First-principles data

Task: estimate the DD-PBE0 on HSE06 geometries result for vanadium on the silicon site in 4H-carborundum (4H polytype, charge 0, spin 1/2, on the quasi-cubic site of Si, about Cs symmetry, nucleus: Si with 4 C at 1.87 to 1.90 Å, 3.13 Å from the atom with the most spin, mean of 4 alike) (remark: the isotropic part lacks core polarization).
Answer: Fermi-contact hyperfine coupling a for silicon-29 -25.3 MHz and anisotropic part b of the silicon-29 hyperfine interaction (where A∥ = a + 2b) -1.65 MHz